First-principles data

Within r2SCAN shifted to the HSE06 gap, SrCu4S3 (Cmcm) is found to have a long-wavelength refractive index of 2.90, an ε_inf of 8.41, a refractive index at a wavelength of 589 nm of 3.12, a static electronic birefringence of 0.249, a birefringence at 589 nm of 0.219 and a photon energy hν at the 1 per micron onset of direct absorption of 1.38 eV.
CaEu2TeO6 (R-3) was studied in r2SCAN shifted to the HSE06 gap, where its long-wavelength refractive index equals 2.07, its ε_inf equals 4.27, its refractive index at a wavelength of 589 nm equals 2.49, its static electronic birefringence equals 0.038, its birefringence at 589 nm equals 0.044 and its photon energy hν at the 1 per micron onset of direct absorption equals 2.01 eV.
RbKIn2I4 (P2/m) was studied in r2SCAN+rVV10 shifted to the HSE06 gap, where its long-wavelength refractive index equals 2.07, its ε_inf equals 4.28, its refractive index at a wavelength of 589 nm equals 2.18, its static electronic birefringence equals 0.013, its birefringence at 589 nm equals 0.014 and its Vd equals 12.
Within r2SCAN shifted to the HSE06 gap + spin-orbit coupling, Cs2NaAlBi2 (Ibam) is found to have a long-wavelength refractive index of 3.05, an ε_inf of 9.31, a refractive index at a wavelength of 589 nm of 3.30, a static electronic birefringence of 0.348, a birefringence at 589 nm of 0.438 and a photon energy hν at the 1 per micron onset of direct absorption of 0.94 eV.